Within MS-PBEl, MnZn in P4/mmm is found to have a mean density of states in a window of roughly ±0.2 eV centred on EF of 0.636 states/eV per atom, a Fermi-surface average of vF of 4.329 10⁵ m/s, a near-EF spin polarization of -59.71 % and a highest spin magnetic moment among all atomic sites of 3.339 μ_B. Experiment gives Mn0.50Zn0.50 (alloy, β1, CsCl type, Pm-3m) an ordered moment of 3.4 μB (for Mn, canted, total Mn moment, neutron diffraction).
Within WC, trigonal Ca2SrN2 in P-3m1, no. 164 is found to have a Debye temperature (elastic) of 388.5 K.
Within HSE03, rhombohedral ScHI2 in R3m, no. 160 (+1.5% shear deformation between [1-100] and [0001]) is found to have a theoretical band gap of 2.72 eV.
tetragonal Co4WNb5 in P4/mmm, no. 123 (+0.75% axial strain in the [001] direction) was studied in r2SCAN+SOC, where its mean density of states in a window of roughly ±0.2 eV centred on EF equals 1.083 states/eV per atom.